1. tetragonal Bi2 Cl1 Lu1 O4 (space group P4/mmm): DFT (PBE) D_calc 8.47 g/cc, formation energy ΔEcp relative to the most competing phases -41 meV/atom, cohesive energy (E_coh) 4.89 eV per atom
2. tetragonal Ge4 Na1 Re1 (space group I4/mcm): DFT (r2SCAN) D_calc 6.68 g/cc, formation energy ΔEcp relative to the most competing phases 137 meV/atom, cohesive energy (E_coh) 3.96 eV per atom, density of states at the Fermi energy 0.24 per eV per atom
3. monoclinic Cr2 Fe1 Se4 (space group C2/m): DFT (r2SCAN) D_calc 5.76 g/cc, formation energy ΔEcp relative to the most competing phases 27 meV/atom [experiment: density = 5.71 g/cm³ (monoclinic, NiAs-related, X-ray)]
4. orthorhombic B1 Be1 Co1 (space group Pmn2_1): DFT (PBEsol) D_calc 5.29 g/cc, density of states at the Fermi energy 0.03 per eV per atom